transition-state theory on rev-vdW-DF2//r2SCAN+rVV10 (no better than guessing on published processes) gives the initial uptake of bis(hexafluoroacetylacetonato)copper with no inhibitor on uncovered Ru(0001) vs. NH<sub>2</sub>/NH-terminated amorphous Si<sub>3</sub>N<sub>4</sub> (4.3 and 4.3 per nm² respectively) (p<sub>precursor</sub> = 10 Pa) (remark: this method missed its lab check on sticking probabilities; first steps on ideal surfaces, not a film's selectivity; one patch of a glass that a learned potential made; the limits are for a further step that takes 1 s or no time; the slab has a lower form; this approach missed its lab check on selectivity; uptake on Ru(0001) may be too high; uptake on Si3N4 may be too low) a lower limit of log10 of the uptake rate on Ru(0001) over that on Si3N4 (150 °C) of 0.0 and a upper limit of log10 of the uptake rate on Ru(0001) over that on Si3N4 (150 °C) of 4.4.